Simulation summary

At the HSE level, a regular C-C bond plus H near the SiO2-on-4H-SiC interface, polar faces, model 4 (1.1 Å into the 4H-SiC from its (0001) silicon-face interface with SiO2 (interface 1)) (remark: one site in one model; the passivant doesn't stay bonded at the defect; not checked against measurements) shows a binding energy with respect to free atomic hydrogen (positive when bound) for EF at the valence band edge of 4H-SiC of 3.12 eV. According to HISS, Pt on Si's site with added H near the interface of Si4O5N2 on Si(001) (3.4 Å into the Si from interface 1) (remark: one site in one model; not checked against measurements) has an Eb(H) at constant q = +1 (vs. free H atom, Eb > 0 means bound) of 2.57 eV, an Eb(H) at constant q = 0 (vs. free H atom, Eb > 0 means bound) of 2.34 eV, an Eb(H) at constant q = -1 (vs. free H atom, Eb > 0 means bound) of 2.60 eV, an Eb(H) at constant q = -2 (vs. free H atom, Eb > 0 means bound) of 2.55 eV, a binding energy relative to an isolated H atom with the Fermi level at the Si valence band maximum (positive = bound) of 2.57 eV and an energy required to remove H as a free atom with EF at the center of the Si bandgap of 2.34 eV. At the HSE level, a Si dangling bond (backed by three N) with added H near the interface of Si3N4 on the polar faces of Al0.25Ga0.75N (5.1 Å into the amorphous Si3N4 from interface 2, the N face, (000-1), of Al0.25Ga0.75N against Si3N4) (remark: one site in one model; a lower structure may be missing; a form with H as a separate proton is probably lower; not checked against measurements) shows an Eb(H) at constant q = 0 (vs. free H atom, Eb > 0 means bound) of 4.00 eV and an energy released on binding a free H atom when EF lies at the top of the Al0.25Ga0.75N valence band of 2.15 eV. At the HSE level, W on Ga's site with added H near the interface of amorphous SiO2 on β-Ga2O3(-201) (2.6 Å into the β-Ga2O3 from interface 1) (remark: one site in one model; includes a wider rearrangement of the stack; its depth differs with its charge; not checked against measurements) shows an Eb(H) at constant q = +1 (vs. free H atom, Eb > 0 means bound) of 2.08 eV. At the r²SCAN level, C_O + H near the interface of amorphous HfO2 on amorphous InGaZnO4 (0.9 Å into the a-InGaZnO4 from interface 1) (remark: one site in one model; includes a wider rearrangement of the stack; not checked against measurements) shows an Eb(H) at constant q = +2 (vs. free H atom, Eb > 0 means bound) of 1.59 eV, an Eb(H) at constant q = +1 (vs. free H atom, Eb > 0 means bound) of 3.73 eV, an Eb(H) at constant q = 0 (vs. free H atom, Eb > 0 means bound) of 2.59 eV and an Eb(H) at constant q = -1 (vs. free H atom, Eb > 0 means bound) of 4.25 eV. At the HISS level, an N vacancy with added H near the Al2SiO5/GaN(0001) interface (Al2SiO5/GaN interface 2, nitrogen-polar (000-1) orientation of the GaN, 0.8 Å into the GaN) (remark: one site in one model; includes a wider rearrangement of the stack; the passivant doesn't stay bonded at the defect; its depth differs with its charge; not checked against measurements) shows an Eb(H) at constant q = +2 (vs. free H atom, Eb > 0 means bound) of 3.68 eV, an energy released on binding a free H atom when EF lies at the top of the GaN valence band of 4.37 eV and an energy released on binding a free H atom with the Fermi level in the middle of the GaN band gap of 2.74 eV. According to HSE, an O vacancy–H complex near the amorphous Al2O3/bixbyite In2O3(001) interface (0.0 Å into the a-Al2O3 from interface 2) (remark: one site in one model; includes a wider rearrangement of the stack; a lower structure may be missing; the passivant doesn't stay bonded at the defect; not checked against measurements) has an energy gained by binding a free H atom with the Fermi level at the top of the valence band of bixbyite In2O3 of 5.40 eV and a hydrogen binding energy referenced to the isolated atom (Fermi energy at the center of the bixbyite In2O3 bandgap, positive if favorable) of 4.10 eV. At the HSE level, N_O + H near the interface of amorphous Al2O3 on amorphous InGaZnO4 (0.2 Å into the a-InGaZnO4 from interface 1) (remark: one site in one model; not checked against measurements) shows an Eb(H) at constant q = 0 (vs. free H atom, Eb > 0 means bound) of 4.43 eV and an E_bind of H (isolated-atom reference, positive = stable against loss of the atom), EF at the amorphous InGaZnO4 CBM of 4.01 eV.